First-principles data

When Hf(OiPr)4 adsorbed on amorphous SiO2 with 4.1 Si-CH3 per nm² (coverage 0.34 per nm², reacted: split into HfC9H21O3 (on O) and C3H7O (on Si), 1 Hf-O bond opened) is calculated with rev-vdW-DF2//r²SCAN+rVV10 (remark: not checked against measurements; one small patch, and a learned potential made the glass; counts from the monomer, though the vapour can be largely dimers; other products may be lower), the reactive adsorption energy relative to the gas-phase molecule (negative = exothermic) is -1.43 eV.
When F2 adsorbed on hydroxylated α-Al2O3(0001), with 15.3 bridging OH per nm² (coverage 0.73 per nm², reacted: split into F (on O) and HF (with H from the surface, unbound), 1 F-F bond opened) is calculated with HSE06-D3//r²SCAN+rVV10 (remark: not checked against measurements), the reactive adsorption energy relative to the gas-phase molecule (negative = exothermic) is -2.21 eV.
When F2/freestanding 1L-MoS2 with V_S in the top S plane at a concentration of 1 per 16 sites of that plane (coverage 0.72 per nm², reacted: split into 2 × F (on Mo), 1 F-F bond opened) is calculated with rev-vdW-DF2//r²SCAN+rVV10 (remark: not checked against measurements), the reactive adsorption energy relative to the gas-phase molecule (negative = exothermic) is -4.74 eV.
We ran RPBE-D3//r²SCAN+rVV10 on HBr adsorbed on fluorinated bixbyite Y2O3(111), with 3.1 bridging F per nm² (coverage 0.52 per nm², reacted: split into Br (on Y) and H (on O), 1 Br-H bond opened) (remark: not checked against measurements; other products may be lower) and found that its reactive adsorption energy relative to the gas-phase molecule (negative = exothermic) is -2.52 eV.
We ran RPBE-D3//r²SCAN+rVV10 on SO2 adsorbed on Si(100)-(2×1), with one Cl on each dimer atom (coverage 0.85 per nm², reacted: 1 of its O on 1 Si, its S on 1 Si, inserted into a surface bond, and in the surface 1 Si-Si bond opened) (remark: not checked against measurements; other products may be lower) and found that its reactive adsorption energy relative to the gas-phase molecule (negative = exothermic) is 0.32 eV.
We ran ωB97M-V//r²SCAN+rVV10 on AlHMe2 adsorbed on fluorinated monoclinic HfO2(-111), with 18.3 F per nm² (coverage 0.76 per nm², reacted: split into AlCH3 (on F) and CH4 (unbound), 1 Al-H and 1 Al-C bonds opened and 1 C-H bond formed) (remark: not checked against measurements; counts from the monomer, though the vapour can be largely dimers; the surface is metastable, as it has a lower form; other products may be lower) and found that its reactive adsorption energy relative to the gas-phase molecule (negative = exothermic) is -1.52 eV.
We ran rev-vdW-DF2 on ClF3 on an otherwise clean W(110) surface (coverage 0.88 per nm², reacted: split into Cl (on W) and 3 × F (on W), 3 Cl-F bonds opened) (remark: the same calculation in r2SCAN+rVV10 missed its lab check) and found that its reactive adsorption energy relative to the gas-phase molecule (negative = exothermic) is -12.27 eV.
When MoO2Cl2 adsorbed on a bare Si0.5Ge0.5(100) slab, p(2×2), dimers buckled (coverage 0.82 per nm², reacted: split into MoO2Cl (on Ge and Si) and Cl (on Si), 1 Mo-Cl bond opened) is calculated with ωB97M-V//r²SCAN+rVV10 (remark: the same calculation in r2SCAN+rVV10 missed its lab check; one random arrangement of the alloy; other products may be lower), the reactive adsorption energy relative to the gas-phase molecule (negative = exothermic) is -3.30 eV.
When atomic O adsorbed on 4H-SiC(000-1), with one H on each top C atom (coverage 1.02 per nm², reacted: OH (with H from the surface, on C)) is calculated with ωB97M-V//r²SCAN+rVV10 (remark: not checked against measurements; other products may be lower), the reactive adsorption energy relative to the gas-phase molecule (negative = exothermic) is -3.86 eV.
When CH3 on NH-covered TiN(111) (θ = 1 ML NH, next-layer N sites) (coverage 1.08 per nm², reacted: CH4 (with H from the surface, unbound)) is calculated with rev-vdW-DF2 (remark: not checked against measurements; an idealized termination; other products may be lower), the reactive adsorption energy relative to the gas-phase molecule (negative = exothermic) is -2.02 eV.
We ran RPBE on SiH3 on an otherwise clean Mo(110) surface (coverage 0.89 per nm², reacted: split into SiH (on Mo) and 2 × H (on Mo), 2 Si-H bonds opened) (remark: the same calculation in r2SCAN+rVV10 missed its lab check; other products may be lower) and found that its reactive adsorption energy relative to the gas-phase molecule (negative = exothermic) is -3.96 eV.
When aniline adsorbed on GaN(0001), with OH on three in four of the top Ga atoms and H2O on the rest (coverage 0.95 per nm², reacted: C6H8N (with H from the surface, unbound)) is calculated with r²SCAN+rVV10 (remark: not checked against measurements; the slab has an unscreened polarization field; the surface is metastable, as it has a lower form; other products may be lower), the reactive adsorption energy relative to the gas-phase molecule (negative = exothermic) is -0.92 eV.
We ran rev-vdW-DF2//r²SCAN+rVV10 on acetic acid adsorbed on bare rutile TiO2(110) (coverage 0.87 per nm², reacted: split into C2H3O2 (on Ti) and H (on O), 1 O-H bond opened) (remark: depends on the slab's thickness; other products may be lower) and found that its reactive adsorption energy relative to the gas-phase molecule (negative = exothermic) is -1.99 eV.
When H2S on clean β-Mo2N(001) (coverage 0.69 per nm², reacted: split into S (on Mo) and 2 × H (on Mo), 2 S-H bonds opened) is calculated with RPBE (remark: the same calculation in r2SCAN+rVV10 missed its lab check; the surface is metastable, as it has a lower form; other products may be lower), the reactive adsorption energy relative to the gas-phase molecule (negative = exothermic) is -2.85 eV.
When ZrCl4/Ge(100)-(2×1) with OH and H on opposite ends of each dimer and every OH on the same side of the row (coverage 0.78 per nm², reacted: split into ZrOHCl3 (with OH from the surface, on O) and Cl (on Ge), 1 Zr-Cl bond opened) is calculated with rev-vdW-DF2//r²SCAN+rVV10 (remark: not checked against measurements; other products may be lower), the reactive adsorption energy relative to the gas-phase molecule (negative = exothermic) is -1.53 eV.